Formula & Symmetry & System & measured & Functional & Result \\
\hline
rhombohedral TiBaO3 & R3m & - & TiBaO3 (tetragonal, P4mm): smallest direct gap 3.05 eV (single crystal, 298 K, from k^2 extrapolation, optical absorption edge) & GW (G0W0@LDA) & calculated smallest direct gap 4.790 eV \\
hexagonal VN & P63/mmc & - & - & PBE & density of states within about 0.2 eV of the Fermi level 0.388 states/eV per atom \\
orthorhombic KCO2 & Pbam & strained +3% in shear between [010] and [001] & - & PBE & calculated band gap 2.8 eV \\
AlTaO4 & Cmmm & - & - & MACE-MPA-0 (machine-learned potential) & energy of formation -3.1 eV/atom \\